Computed values

- In₂TeSe₂ (Cc): r2SCAN+rVV10 density-of-states mass of the electrons 0.15 mₑ, electron mass in the lightest direction 0.13 mₑ, electron mass in the heaviest direction 0.18 mₑ, electrons' distance to the next band at their edge 0.50 eV, density-of-states mass of the holes 1.25 mₑ, hole mass in the lightest direction 0.37 mₑ
- SbOF (P2₁/m): r2SCAN+D4 density 5.03 g/cm³, energy above competing phases 19 meV/atom
- GeSi2C3 (Cmc21): r2SCAN meta-GGA density 4.21 g/cm³, energy above competing phases 126 meV/atom, cohesive energy 6.08 eV/atom
- MgZnO₂ (P4/mmm): r2SCAN meta-GGA volume 10 Å³/atom
- SiB4S4 (I-4): r2SCAN+rVV10 energy of formation -0.3 eV/atom
- Mg2GaB2 (P63/mmc): r2SCAN meta-GGA volume 13 Å³/atom
- AcTaO₄ (P2₁/c): r2SCAN meta-GGA (remark: without LO-TO splitting) top optical phonon 867 cm-1
- ScCoP (Pnma): r2SCAN, from the optical spectrum plasma energy of the free electrons 1.68 eV
- LiGdS2 (R-3m): time-dependent LDA main peak of electron energy loss by TDDFT 17.2 eV
- Cu₂Si₃P₅ (C2): PBEsol, Reuss's bound at 300 K Reuss bulk modulus at 300 K by PBEsol 99.6 GPa
- gamma-TiAl (P4/mmm): r2SCAN meta-GGA mean ε2 of the transitions between bands from 800 to 2500 nm 27.9, mean absorption of a small sphere in water from 700 to 1350 nm 6.8 μm² per μm³, mean absorption of a small sphere in water from 400 to 700 nm 16.1 μm² per μm³
- HgInAlS₄ (I4̄): HSE06 hybrid DFT net moment 0.0 μB/atom
- TlAlSe₂ (I4/mcm): r2SCAN meta-GGA density 6.07 g/cm³, energy above competing phases 9 meV/atom, cohesive energy 3.57 eV/atom
- RhBe₃ (I4/mmm): r2SCAN meta-GGA energy of formation -0.4 eV/atom
- Mg₃NiPd₂Sn₃ (I4̄m2): r2SCAN meta-GGA width of the hyperbolic range of photon energy 0.00 eV, chroma C* 31, lightness L* 84, redness a* -2, yellowness b* 31, least plasma energy over polarisations 5.71 eV
- Sc2O2S (P-3m1): LAK computed excess of the least direct gap over the band gap in LAK 0.92 eV
- BaHf₃P₄ (R3̄m): DFT (PBE) energy of formation -1.2 eV/atom
- Hg2GeSe4 (I-4): r2SCAN meta-GGA energy of formation -0.3 eV/atom
- La2GaAlO6 (R-3): r2SCAN meta-GGA net moment 0.0 μB/atom
- La2MgSi2Te2 (R3m): r2SCAN meta-GGA energy of formation -1.2 eV/atom
- CsLaO₂ (P6₃/mmc): r2SCAN meta-GGA density 5.96 g/cm³, energy above competing phases -75 meV/atom, cohesive energy 5.37 eV/atom
- Pb₂In₂IBr₅ (P1): HSE06 hybrid DFT computed least direct gap 3.05 eV
- TlHCl2 (I4/mcm): r2SCAN+rVV10 largest Brillouin figure n⁷p²/ρv 694.6 10⁻⁹ m² s/kg, change of the mean refractive index with pressure 44.17 10⁻³ per GPa, largest stress-optic coefficient 21.23 per TPa, largest acousto-optic figure of merit for longitudinal sound 86.3 10⁻¹⁵ s³/kg
- SrSbS₂Cl (Pnma): r2SCAN meta-GGA density 3.82 g/cm³, energy above competing phases 36 meV/atom, cohesive energy 3.79 eV/atom